DFT results

Compound & Functional & Result \\
\hline
As hopping along Si²⁺-O-Si³⁺ at a rough Si(001)/SiO2 interface (across 30: Si-O-Si 171°) at +6.0% strain & HSE06 & energy change in the hop 0.00260 eV; migration barrier 1.84 eV \\
the insertion of AlCl into H3Sn-PH2 & HSE06 (PySCF) & binding energy of the complex 14.11 kJ/mol; insertion barrier 45.07 kJ/mol; reaction energy -116.80 kJ/mol \\
Si hopping along Si¹⁺-O-Sn(for Si⁴⁺) at a Si(110)/SiO2 interface, model D (across 16: Si-O-Si 140°) & PET-MAD (a learned potential) & formation energy relative to the atom in crystalline Si 1.85 eV; energy change in the hop 0.872 eV \\
Σ5 twist (100) grain boundary in Cu with S in hole 1 and S for its tight atom & r²SCAN & segregation energy per defect -0.488 eV; boundary energy 0.337 J/m²; excess volume 1.07 Å \\
Σ19(331) grain boundary in Rh with B in hole 3 and B for its roomy atom and Si for its tight atom, in a 2-fold cell & PET-MAD (a learned potential) & segregation energy per defect -0.364 eV; boundary energy 0.655 J/m²; excess volume 1.08 Å \\
one sulfur atom migrating via Si⁰–Si⁺¹–O at the model D interface between SiO2 and (110) silicon (entry 57, with a 2.41 Å Si–Si bond and a 152° Si–O–Si angle) & PET-MAD (a learned potential) & energy change in the hop 2.60 eV; migration barrier 3.24 eV \\
a Σ3 twist (110) grain boundary in Mo with O in hole 2 & LDA (CP2K, unrelaxed, basis: double-ζ polarised, transmission mesh ang: 100) & specific resistance 1.113 fΩ m² \\
oxygen adsorbed on V(110) strained by +4% & PET-MAD (a learned potential) & O adsorption energy at 1/4 ML -6.40 eV; O adsorption energy from 1/4 to 1/2 ML -5.93 eV; O adsorption energy from 1/2 to 1 ML -5.03 eV; upright O vibration at 1/4 ML 512 cm⁻¹ \\
substitutional Ga on Si site 1 (3 Ge and 1 Si neighbors) in layer 3 of the a-Ti0.50(Si,Ge)0.50/Si0.5Ge0.5 interface (sample 17) & r2SCAN (VASP, relaxed) & segregation energy from the bulk -0.279 eV; shift of the electron barrier 0.553 eV; volume added by the dopant -1.51 Å³ \\
oxygen atom moving along Si(III)-Si(III)-O at the interface between (001)-oriented silicon and SiO2 (model B, entry no. 2, Si-Si bond length of 2.26 Å and Si-O-Si bond angle of 125 degrees) & PET-MAD (a learned potential) & energy change in the hop 6.40 eV; migration barrier 6.76 eV \\
oxygen adsorbed on Pd(111) after dosing 30 L O2 at 400 K & kinetic Monte Carlo on r2SCAN (our DFT code) & oxygen coverage 0.16 ML \\
Σ19(116) boundary in molybdenum with carbon occupying interstitial position 1 & r²SCAN & segregation energy per defect -2.41 eV; boundary energy 0.885 J/m²; excess volume 0.354 Å; specific resistance 0.8727 fΩ m² \\
Ru (11-24) GB with S_i (site 1) + S_i (site 2) + S_Ru (tight site) & r2SCAN (our DFT code, on a learned potential's structure, coarse mesh) & segregation energy per defect -1.97 eV; boundary energy -0.908 J/m² \\
Σ27(115) grain boundary in Rh with Cl in hole 1 and O in hole 3 and Si for its tight atom & PET-MAD (a learned potential) & segregation energy per defect -1.29 eV; boundary energy -2.04 J/m²; excess volume 1.91 Å \\
Si migration along the Si¹⁺–O–Si⁴⁺ path at the Si(110)/SiO2 interface (model A, across 28, ∠Si–O–Si = 150°) & r2SCAN (CP2K, relaxed) & formation energy relative to the atom in crystalline Si 2.08 eV; energy change in the hop 1.34 eV \\
Ga-doped a-Ti0.50Si0.50/Si contact (sample 14, dopant on Si site 4 in plane 3, with 4 Si neighbors) & a tunnelling model on r2SCAN (VASP, relaxed, force limit: 0.01) & log10 of the contact resistivity in Ω cm² -9.10 \\
H3C-SiH3 bond activation by insertion of SnH2 & OrbMol (a learned potential, on PBE0 structures) & insertion barrier 119.82 kJ/mol; reaction energy -53.50 kJ/mol \\
O2 on the clean (111) face of platinum at an applied strain of +2% & r2SCAN (VASP) & O2 dissociation barrier 0.00 eV; O2 dissociative adsorption energy -2.80 eV; work function before O2 arrives 5.74 eV \\
a Σ13(510) grain boundary in Cu with C in hole 3 and S for its tight atom & PET-MAD (a learned potential) & segregation energy per defect -0.734 eV; boundary energy 0.207 J/m²; excess volume 0.769 Å \\
oxygen on Os_ML/Ag/Nb(110) & PET-MAD (a learned potential) & O adsorption energy at 1/4 ML -6.72 eV; O adsorption energy from 1/4 to 1/2 ML -3.31 eV; O adsorption energy from 1/2 to 1 ML -3.04 eV; upright O vibration at 1/4 ML 324 cm⁻¹ \\
oxygen left on a one-atom-thick ruthenium overlayer on the (0001) face of rhenium by an exposure of 30 L to O2 at 400 K & PET-MAD (a learned potential) & adsorption energy of the last O atoms -1.97 eV; mean O adsorption energy -3.07 eV \\
a (10-11) grain boundary in Ru with O in hole 1, in a 2-fold cell & PET-MAD (a learned potential) & segregation energy per defect -0.893 eV; boundary energy -0.144 J/m²; excess volume 0.304 Å \\
chemisorbed O on 1 ML Ir/Os(0001) strained by -5% & PET-MAD (a learned potential) & O adsorption energy at 1/4 ML -2.21 eV; O adsorption energy from 1/4 to 1/2 ML -1.90 eV; O adsorption energy from 1/2 to 1 ML -0.438 eV; upright O vibration at 1/4 ML 525 cm⁻¹ \\
O2/Os(0001) system at 3/4 ML O precoverage and -3% applied strain & PET-MAD (a learned potential) & O2 dissociation barrier 0.00 eV; O2 dissociative adsorption energy -4.14 eV \\
C-segregated Σ11(113) GB of Cu (2× cell, interstitial position 1) & r2SCAN (our DFT code, on a learned potential's structure, coarse mesh) & segregation energy per defect -0.952 eV; boundary energy -0.37 J/m² \\
oxygen on W(110), after 100 L of O2 at 350 K & the mean of r2SCAN and BEEF-vdW & adsorption energy of the last O atoms -3.38 eV; mean O adsorption energy -3.85 eV \\
atomic oxygen on a Pt monolayer on Ir/Pt(111) at a strain of +3% & PET-MAD (a learned potential) & O adsorption energy at 1/4 ML -2.25 eV; O adsorption energy from 1/4 to 1/2 ML -1.71 eV; O adsorption energy from 1/2 to 1 ML -0.854 eV; upright O vibration at 1/4 ML 413 cm⁻¹ \\
B for Si in plane 5 (site 1, with 4 Si as neighbours) at a contact of amorphous Ti0.50Si0.50 on Si, sample 23 & HSE06 + SOC & segregation energy from the bulk -0.551 eV; shift of the electron barrier 1.02 eV \\
chemisorbed O on 1 ML Ta/Os(0001) strained by +2% & PET-MAD (a learned potential) & O adsorption energy at 1/4 ML -6.59 eV; O adsorption energy from 1/4 to 1/2 ML -5.75 eV; O adsorption energy from 1/2 to 1 ML -4.94 eV; upright O vibration at 1/4 ML 572 cm⁻¹ \\
Ga for Si in the film (site 10, with 7 Ni and 2 Si as neighbours) at a contact of amorphous Ni0.50Si0.50 on Si, sample 3 & HSE06 + SOC & segregation energy from the bulk -1.01 eV; shift of the electron barrier 0.0768 eV \\
Tl hopping along Si¹⁺-Au(for O)-Si⁴⁺ at a Si(110)/SiO2 interface, model C (across 9: Si-O-Si 135°) with charge +1 & PET-MAD (a learned potential) & energy change in the hop -3.62 eV; migration barrier 0.174 eV \\
Li hopping along Si⁰-Si³⁺-O at a Si(110)/SiO2 interface, model H (entry 52: Si-Si 2.31 Å, Si-O-Si 146°) & HSE06 (CP2K, on a learned potential's structure) & energy change in the hop -0.478 eV; migration barrier 0.0708 eV \\